DFT results

Within r²SCAN, La2YRh4Sn3 in P-4m2, tetragonal is found to have a real relative permittivity (n² − k²) at 633 nm of 5.9 and an ε2 at 633 nm of 17.

Within r²SCAN, LaSc2Rh in P4/mmm, tetragonal is found to have a real relative permittivity (n² − k²) at 633 nm of -6.8 and an ε2 at 633 nm of 20.

DyPtSn in P-62m was studied in r²SCAN, where its real relative permittivity (n² − k²) at 633 nm equals 2.2 and its ε2 at 633 nm equals 22.

Ta2Fe3Ge in P63/mmc, hexagonal was studied in r²SCAN, where its real relative permittivity (n² − k²) at 633 nm equals 0.93 and its ε2 at 633 nm equals 22.

TeSe in Cmcm, orthorhombic was studied in r2SCAN+rVV10, where its real relative permittivity (n² − k²) at 633 nm equals -36 and its ε2 at 633 nm equals 8.0.

Nb6VSn in Cmmm was studied in r²SCAN, where its real relative permittivity (n² − k²) at 633 nm equals -3.3 and its ε2 at 633 nm equals 27.

Within r²SCAN, MnCo2Al3 in P4/mmm, tetragonal is found to have a real relative permittivity (n² − k²) at 633 nm of 1.3 and an ε2 at 633 nm of 16.

Within r²SCAN, Ca2NiAl4Sn2 in I4/mmm, tetragonal is found to have a real relative permittivity (n² − k²) at 633 nm of 18 and an ε2 at 633 nm of 22.

Within r²SCAN, Sc4PtCu3 in P4/mmm, tetragonal is found to have a real relative permittivity (n² − k²) at 633 nm of -3.8 and an ε2 at 633 nm of 7.4.

Fe3CoAl4 in P4/mmm, tetragonal was studied in r²SCAN, where its real relative permittivity (n² − k²) at 633 nm equals 3.4 and its ε2 at 633 nm equals 24.

Ba5Pd2Ag in I4/mcm, tetragonal was studied in r²SCAN, where its real relative permittivity (n² − k²) at 633 nm equals -6.3 and its ε2 at 633 nm equals 11.

Within r²SCAN, Y6CuZn5 in Immm, orthorhombic is found to have a real relative permittivity (n² − k²) at 633 nm of 1.9 and an ε2 at 633 nm of 16.